{"formula": "hexagonal Ba3 P1 Sb2", "sg": "P-62m", "xc": "TM", "mean electron mass [m_e]": 0.17}
{"formula": "trigonal ordered In0.875Ga0.125Se0.5S0.5", "sg": "P3m1", "case": "ε_[0001] = +1.5%, uniaxial", "xc": "rev-vdW-DF2", "mean electron mass [m_e]": 0.12}
{"formula": "hexagonal B5 Ga1 N4 P2", "sg": "P-6m2", "xc": "rev-vdW-DF2", "mean electron mass [m_e]": 0.42}
{"formula": "trigonal Ca1 Cu2 Se2", "sg": "P-3m1", "case": "at the lattice parameters of CaCu2S2", "xc": "v2-sregTM", "mean electron mass [m_e]": 0.17}
{"formula": "tetragonal P4 Pt4 Zr3", "sg": "I-42m", "xc": "DFT-LDA", "mean electron mass [m_e]": 0.18}
{"formula": "tetragonal Cs4 Li1 O2 Rb1 Se1", "sg": "P4/mmm", "xc": "DFT (PBEsol)", "mean electron mass [m_e]": 0.35}
{"formula": "monoclinic C26H20N2O4Te4", "sg": "C2/c", "xc": "rVV10", "mean electron mass [m_e]": 1.98}
{"formula": "Cs3MoO3H3", "sg": "R3", "case": "+2% uniaxial strain along [1-100]", "xc": "DFT (PBEsol)", "remark": "doubtful: the cell's symmetry or starting geometry may have kept it from a lower structure", "mean electron mass [m_e]": 1.04}
{"formula": "LiTaRuSi", "sg": "F-43m", "xc": "DFT (PBEsol)", "mean electron mass [m_e]": 0.34}
{"formula": "monoclinic Cs1 H2 O8 P2 Sc1", "sg": "P21/c", "case": "ε_[100] = +4.5%, uniaxial", "xc": "r²SCAN+D3(BJ)", "mean electron mass [m_e]": 4.19}
{"formula": "monoclinic Cl1 I5 K2 Na4", "sg": "C2/m", "xc": "DFT (PBEsol)", "mean electron mass [m_e]": 0.30}
{"formula": "rhombohedral Cl2 Sr2 Te1", "sg": "R-3m", "xc": "r²SCAN+rVV10", "mean electron mass [m_e]": 0.57}
{"formula": "orthorhombic ordered Cd0.75Mg0.25S0.5Te0.5", "sg": "Pmm2", "case": "+1.6% equibiaxial strain in (100), other strain components zero", "xc": "BLYP+D3", "mean electron mass [m_e]": 0.11}
{"formula": "rhombohedral Ga1 Ni2 O6 P1", "sg": "R3", "xc": "DFT (PBEsol)", "remark": "doubtful", "mean electron mass [m_e]": 3.01}
{"formula": "monoclinic C6HBr2N3O6", "sg": "C2", "xc": "r²SCAN+rVV10", "remark": "doubtful", "mean electron mass [m_e]": 3.76}
{"formula": "ordered SnSe0.5Te0.5", "case": "isolated sheet, -1% in-plane biaxial strain", "xc": "DFT (r2SCAN)", "mean electron mass [m_e]": 0.16}
{"formula": "Rb2NaNF6", "sg": "Fm-3m", "xc": "DFT (PBEsol)", "mean electron mass [m_e]": 1.44}
{"formula": "tetragonal Hf2 Se8 Si1 Zr1", "sg": "P-42m", "xc": "DFT (r2SCAN)", "mean electron mass [m_e]": 0.25}
{"formula": "tetragonal Ga1 Hg2 Na1 S4", "sg": "I-42m", "xc": "DFT-LDA", "mean electron mass [m_e]": 0.11}
{"formula": "orthorhombic MgSiN2", "sg": "Pna21", "case": "+1.6% uniaxial strain along [001]", "xc": "DFT (r2SCAN)", "mean electron mass [m_e]": 0.36}
{"formula": "monoclinic O7 Si2 Y2", "sg": "P21/m", "case": "(001) in-plane biaxial strain of -2%", "xc": "DFT (r2SCAN)", "mean electron mass [m_e]": 0.50}
{"formula": "tetragonal ordered In0.5Ga0.375Al0.125As", "sg": "P-4m2", "xc": "DFT (r2SCAN)", "mean electron mass [m_e]": 0.04}
{"formula": "monoclinic C6 Cl2 N2 S4", "sg": "P21/c", "xc": "r²SCAN+D4", "mean electron mass [m_e]": 1.49}
{"formula": "Sb2STe2", "sg": "Cm", "xc": "r²SCAN+D3(BJ)", "mean electron mass [m_e]": 0.17}